{"formula": "GaAs", "case": "substitutional Cl impurity at the As site, charge +2, atom: As with 4 Ga at 2.41 to 2.48 Å, 4.1 Å from the defect", "xc": "DFT-r2SCAN", "ground-state partial charge on arsenic from Bader analysis [e]": -0.65, "Bader charge difference Δq of As (defective minus pristine crystal) [e]": 0.02}